Task: estimate the DFT-r2SCAN result for Sr7MgSi4 in P-43m, no. 215 (remark: doubtful: the cell and its end members may not have kept one structure).
Answer: energy of mixing ΔE_mix (reference states: Mg2Si and Sr2Si, both in space group Fm-3m) 49.22 meV/atom